Simulation summary

When ordered In0.5Al0.5P (space group No. 115) is calculated with Boltzmann equation in r2SCAN, the relative coherence contribution to the lattice thermal conductivity at 300 K (BTE, r2SCAN) is 0.13 %, the κ_L,max/κ_L,min at 300 K (r2SCAN, BTE) is 1.48, the 300 K lattice thermal conductivity (LTC) in the lowest-κ direction from r2SCAN Boltzmann transport calculations is 28.47 W m⁻¹ K⁻¹, the average frequency-normalised phonon linewidth at 300 K (Boltzmann transport, r2SCAN) is 0.54 % and the isotropic average of the lattice thermal conductivity at 300 K at the r2SCAN level is 37.5 W m⁻¹ K⁻¹. When Ag2BeSnSe4 (space group No. 121) is calculated with Boltzmann equation in r2SCAN+rVV10, the relative coherence contribution to the lattice thermal conductivity at 300 K (BTE, r2SCAN) is 16.00 %, the κ_L,max/κ_L,min at 300 K (r2SCAN, BTE) is 1.63, the 300 K lattice thermal conductivity (LTC) in the lowest-κ direction from r2SCAN Boltzmann transport calculations is 0.66 W m⁻¹ K⁻¹, the average frequency-normalised phonon linewidth at 300 K (Boltzmann transport, r2SCAN) is 5.90 %, the κ_l,avg (300 K, phonon BTE, r2SCAN) is 0.94 W m⁻¹ K⁻¹ and the average lattice thermal conductivity at 300 K for a grain size of 20 nm (r2SCAN+rVV10) is 0.624 W m⁻¹ K⁻¹. We ran Boltzmann equation in r2SCAN on BaFeTeO6 (space group No. 5) and found that its relative coherence contribution to the lattice thermal conductivity at 300 K (BTE, r2SCAN) is 3.53 % and its average frequency-normalised phonon linewidth at 300 K (Boltzmann transport, r2SCAN) is 1.77 %. We ran Boltzmann equation in r2SCAN on Mg2GeSiN4 (space group No. 31) and found that its relative coherence contribution to the lattice thermal conductivity at 300 K (BTE, r2SCAN) is 0.37 %, its κ_L,max/κ_L,min at 300 K (r2SCAN, BTE) is 1.67, its 300 K lattice thermal conductivity (LTC) in the lowest-κ direction from r2SCAN Boltzmann transport calculations is 44.98 W m⁻¹ K⁻¹, its mean relative phonon linewidth at 300 K (r2SCAN) is 0.4 % and its isotropic average of the lattice thermal conductivity at 300 K at the r2SCAN level is 63.49 W m⁻¹ K⁻¹. We ran Boltzmann equation in r2SCAN on HgZn2Te3 (space group Cc) and found that its relative coherence contribution to the lattice thermal conductivity at 300 K (BTE, r2SCAN) is 5.82 %, its κ_L,max/κ_L,min at 300 K (r2SCAN, BTE) is 1.21, its 300 K lattice thermal conductivity (LTC) in the lowest-κ direction from r2SCAN Boltzmann transport calculations is 1.56 W m⁻¹ K⁻¹, its average frequency-normalised phonon linewidth at 300 K (Boltzmann transport, r2SCAN) is 2.36 % and its κ_l,avg (300 K, phonon BTE, r2SCAN) is 1.74 W m⁻¹ K⁻¹. We ran Boltzmann equation in r2SCAN+rVV10 on CdIn2GeP4 (space group No. 121) and found that its relative coherence contribution to the lattice thermal conductivity at 300 K (BTE, r2SCAN) is 0.28 %, its κ_L,max/κ_L,min at 300 K (r2SCAN, BTE) is 1.05, its 300 K lattice thermal conductivity (LTC) in the lowest-κ direction from r2SCAN Boltzmann transport calculations is 19.31 W m⁻¹ K⁻¹, its average frequency-normalised phonon linewidth at 300 K (Boltzmann transport, r2SCAN) is 0.44 %, its κ_l,avg (300 K, phonon BTE, r2SCAN) is 19.92 W m⁻¹ K⁻¹ and its average lattice thermal conductivity at 300 K for a grain size of 20 nm (r2SCAN+rVV10) is 2.77 W m⁻¹ K⁻¹. When CaHf(BO3)2 (space group No. 148) is calculated with Boltzmann equation in r2SCAN, the relative coherence contribution to the lattice thermal conductivity at 300 K (BTE, r2SCAN) is 3.54 %, the κ_L,max/κ_L,min at 300 K (r2SCAN, BTE) is 1.66, the minimum over directions of the r2SCAN lattice thermal conductivity (LTC) at 300 K is 4.67 W m⁻¹ K⁻¹, the average frequency-normalised phonon linewidth at 300 K (Boltzmann transport, r2SCAN) is 1.60 % and the κ_l,avg (300 K, phonon BTE, r2SCAN) is 6.71 W m⁻¹ K⁻¹. When AgCuZnSiTe4 (space group I-4) is calculated with Boltzmann equation in r2SCAN+rVV10, the relative coherence contribution to the lattice thermal conductivity at 300 K (BTE, r2SCAN) is 3.00 %, the κ_L,max/κ_L,min at 300 K (r2SCAN, BTE) is 1.28, the 300 K lattice thermal conductivity (LTC) in the lowest-κ direction from r2SCAN Boltzmann transport calculations is 2.34 W m⁻¹ K⁻¹, the average frequency-normalised phonon linewidth at 300 K (Boltzmann transport, r2SCAN) is 1.97 % and the κ_l,avg (300 K, phonon BTE, r2SCAN) is 2.77 W m⁻¹ K⁻¹.